DFT results

PW91 gives chromium(IV) oxide (No. 60) (remark: doubtful: it includes the strain energy of another functional's geometry) an E_form of -1.98 eV atom⁻¹. In experiments on CrO2 (P42/mnm), the formation enthalpy is -582.8 kJ/mol (298 K). AM05 predicts that Ba8Pb2AsP (No. 38) has an E_form of -0.69 eV atom⁻¹. MACE-MPA-0 (machine-learned potential) gives W2MoGe2Si4 (No. 8) an E_form of -0.26 eV atom⁻¹. MACE-MPA-0 (machine-learned potential) predicts that AgYO2 (silver yttrium oxide) (No. 166) has an E_form of -2.24 eV atom⁻¹. GGA-PBEsol predicts that GaB3N2As2 (No. 38) has an E_form of 0.18 eV atom⁻¹. MACE-MPA-0 (machine-learned potential) gives AgHZnP2O7 (No. 2) an E_form of -1.86 eV atom⁻¹. LDA predicts that SnSi5Ge6 (No. 6) (remark: doubtful: it includes the strain energy of another functional's geometry) has an E_form of 0.06 eV atom⁻¹. LDA predicts that MnFePtNi5 (Immm) (remark: doubtful: it includes the strain energy of another functional's geometry) has an E_form of -0.07 eV atom⁻¹. LDA gives Ga2TeSe (R3m) an E_form of -0.42 eV atom⁻¹. LDA gives ZrGe3O8 (No. 65) an E_form of -2.37 eV atom⁻¹. PET-OMAD-S (machine-learned potential) predicts that SnCd6SeTe6 (No. 8) (remark: doubtful) has an E_form of -0.29 eV atom⁻¹. GGA-PBEsol predicts that CsLuS2 (cesium lutetium sulfide) (No. 166) has an E_form of -1.84 eV atom⁻¹. GGA-PBE predicts that Cd2SeTe (R3m) has an E_form of -0.52 eV atom⁻¹. GGA-PBE gives Ti2CGe MAX phase an E_form of -0.85 eV atom⁻¹. MACE-MPA-0 (machine-learned potential) predicts that Co3Te4 (Fd-3m) has an E_form of -0.16 eV atom⁻¹. PET-OMAD-S (machine-learned potential) predicts that YSc4N5 (R-3m) has an E_form of -2.02 eV atom⁻¹.